DFT results

Q: What does HSE06 give for SrCo2Si2 (space group Cmcm)?
A: The magnitude of the largest Co magnetic moment within atomic spheres is 1.25 Bohr magnetons.